{"compound": "ScIn2N3", "space_group": "Immm", "method": "r2SCAN", "electron effective mass [m0]": 0.15}
{"compound": "LiMnO4", "space_group": "Cmcm", "system": "Cr_Mn, 16.7% Cr doping", "method": "r2SCAN", "calculated energy of the lowest unoccupied state relative to the highest occupied state [eV]": 0.555}
{"compound": "Au2InSn", "system": "(11-20) film, about 8 Å thick (on the ordered crystal's own axes), with Bi for the outermost In", "method": "MVS", "workfunction [eV]": 4.19}
{"compound": "SrMg2Rh2", "space_group": "P4/mbm", "system": "(100) surface, 11.6 Å film", "method": "r2SCAN", "workfunction [eV]": 3.82}
{"compound": "TiRu3RhAl3", "space_group": "P4mm", "method": "HISS", "average DOS within approximately ±0.4 eV of the Fermi level [states/eV per atom]": 0.286}
{"compound": "Ga2Mg3PtY3", "space_group": "P31m", "system": "neutral v_Y, calculated in a cell of 27 atoms", "method": "r2SCAN+SOC", "average DOS within approximately ±0.4 eV of the Fermi level [states/eV per atom]": 0.710}
{"compound": "BaOSSr", "space_group": "I-4m2", "method": "SG4", "mean electronic dielectric constant ε_∞": 4.696, "directionally averaged long-wavelength refractive index": 2.167}
{"compound": "BaSr2GaO4F", "space_group": "I4/mcm", "system": "Ge substituting for Ga, 1 in 4", "method": "PBEsol", "remark": "doubtful: the moment doesn't fit the electron count, so bands are partly filled on this k-mesh", "net magnetic moment of the simulation cell (spin only) [μ_B]": 0.889, "largest single-site spin moment (m_max) [μ_B]": 0.131}
{"compound": "CrTa4", "space_group": "I4/m", "system": "(100) surface plane, slab thickness = 10.8 Å", "method": "HSE06", "average DOS within approximately ±0.2 eV of the Fermi level [states/eV per atom]": 0.816}
{"compound": "Al4Cu2Nb2W", "space_group": "Cm", "method": "SG4", "V/N [Å3/atom]": 14.8}
{"compound": "Fe5Co3", "space_group": "I4/mmm", "system": "(100) surface, 5.9 Å film", "method": "PBEsol", "magnetic moment [Bohr magnetons per atom]": 2.30}
{"compound": "Be2Hf", "space_group": "P6/mmm", "system": "(11-20) surface plane, slab thickness = 7.5 Å", "method": "r2SCAN+SOC", "average DOS within approximately ±0.2 eV of the Fermi level [states/eV per atom]": 0.870}